Calculated properties

MgCdSi2P4 in No. 82, boron interstitial / r2SCAN, against HSE06's band edges / defect's donor level, below the conduction-band bottom: 0.65 eV
Zn2GaPN4 in No. 82, iron at the gallium position / r2SCAN, against HSE06's band edges / defect's donor level, below the conduction-band bottom: 3.26 eV / defect's acceptor level, above the valence-band top: 2.84 eV / defect's deepest level, from the nearer band edge: 1.04 eV / peak of the defect's emission: 2.38 eV / defect's classical barrier to capture: 3.13 eV
Ag3NSeO3 in No. 161, copper interstitial / a hydrogen-like model (on r2SCAN's band mass) (remark: a hydrogen-like estimate) / defect's donor level, below the conduction-band bottom: 0.08 eV / defect's deepest level, from the nearer band edge: 0.08 eV
In7Te10 in R32, Cd on In's site / r2SCAN+rVV10, against HSE06's band edges / defect's donor level, below the conduction-band bottom: 1.18 eV / defect's acceptor level, above the valence-band top: 0.54 eV / defect's deepest level, from the nearer band edge: 0.54 eV
Ag2TeS3 in Cc, interstitial H / r2SCAN, against HSE06's band edges / defect's donor level, below the conduction-band bottom: 0.91 eV / defect's deepest level, from the nearer band edge: 0.91 eV / defect's acceptor level, above the valence-band top: 1.36 eV / formation energy of interstitial H⁺ at the valence-band top: 0.07 eV
Pb3TiO5 in No. 4, selenium interstitial / r2SCAN, against HSE06's band edges / defect's donor level, below the conduction-band bottom: 2.49 eV / defect's acceptor level, above the valence-band top: 1.71 eV / defect's deepest level, from the nearer band edge: 1.71 eV
ilmenite MgSnO3, silver at the magnesium position / r2SCAN, against HSE06's band edges / defect's donor level, below the conduction-band bottom: 2.48 eV / defect's acceptor level, above the valence-band top: 2.82 eV / defect's deepest level, from the nearer band edge: 2.03 eV
Ba2CaO3 in No. 164, aluminum interstitial / a hydrogen-like model (on r2SCAN's band mass) (remark: a hydrogen-like estimate) / defect's donor level, below the conduction-band bottom: 0.01 eV / defect's deepest level, from the nearer band edge: 0.05 eV
orthorhombic Ta3N5, zinc interstitial / a hydrogen-like model (on r2SCAN's band mass) (remark: a hydrogen-like estimate) / defect's donor level, below the conduction-band bottom: 0.00 eV / defect's deepest level, from the nearer band edge: 0.01 eV
Cd5TeSe4 in No. 156, silicon interstitial / r2SCAN+rVV10, against HSE06's band edges / defect's donor level, below the conduction-band bottom: 0.38 eV / defect's deepest level, from the nearer band edge: 0.38 eV
Mg3Te2Se in No. 9, aluminum interstitial / r2SCAN+rVV10, against HSE06's band edges / defect's donor level, below the conduction-band bottom: 0.43 eV / defect's acceptor level, above the valence-band top: 2.93 eV / defect's deepest level, from the nearer band edge: 1.11 eV
PdSi64 in No. 215, cobalt interstitial / r2SCAN, against HSE06's band edges / defect's donor level, below the conduction-band bottom: 0.38 eV / defect's acceptor level, above the valence-band top: 0.94 eV / defect's deepest level, from the nearer band edge: 0.38 eV